Calculated properties

[r²SCAN] Sr2Sn3O8 in No. 186: ΔEf = -2.21 eV atom⁻¹
[r2SCAN+rVV10] RbYI4 in No. 15: ΔEf = -1.61 eV atom⁻¹
[r²SCAN] CaRhSi3 in No. 107: ΔEf = -0.64 eV atom⁻¹
[r²SCAN] CePd2Al in Pnma: ΔEf = -0.87 eV atom⁻¹
[r²SCAN] YAu2Zn5 in No. 71: ΔEf = -0.39 eV atom⁻¹
[r²SCAN] Co5Zn2SiB2 in No. 127: ΔEf = -0.20 eV atom⁻¹
[r2SCAN+U] Ni3Co2Sb(PO4)6 in No. 1: ΔEf = -1.90 eV atom⁻¹
[r²SCAN] BaCu3Zn2 in No. 63: ΔEf = -0.14 eV atom⁻¹
[r²SCAN] CaMg4Rh in No. 51: ΔEf = -0.27 eV atom⁻¹
[r2SCAN+rVV10] Sr4SbSe2Cl in No. 139: ΔEf = -2.11 eV atom⁻¹
[r²SCAN] Mg4In in Imma: ΔEf = -0.03 eV atom⁻¹
[r2SCAN+rVV10] CsCuCmS3 in No. 63: ΔEf = -1.46 eV atom⁻¹
[r²SCAN] Na3CuO2 in No. 72: ΔEf = -1.23 eV atom⁻¹
[r²SCAN] Sc4CoGa in No. 15: ΔEf = -0.32 eV atom⁻¹
[r2SCAN+rVV10] Na2SnGeBr6 in R3: ΔEf = -1.11 eV atom⁻¹
[r²SCAN] Y5Ru4Pd in No. 123: ΔEf = -0.44 eV atom⁻¹
[r²SCAN] Fe4Co8Ga3Si in R-3m: ΔEf = -0.30 eV atom⁻¹
[r2SCAN+rVV10] V3MoSe8 in No. 6: ΔEf = -0.81 eV atom⁻¹
[r2SCAN+rVV10] Al2S2ICl in No. 8: ΔEf = -1.24 eV atom⁻¹
[r²SCAN] TmRuGe in No. 62: ΔEf = -0.80 eV atom⁻¹
[r²SCAN] Pd2Au2Al in No. 139: ΔEf = -0.51 eV atom⁻¹
[r²SCAN] BaAgScF6 in No. 163: ΔEf = -3.52 eV atom⁻¹
[r2SCAN+rVV10] RbInSn2Cl6 in No. 15: ΔEf = -1.37 eV atom⁻¹
[r2SCAN+rVV10] Pr2GeI2 in No. 164: ΔEf = -1.44 eV atom⁻¹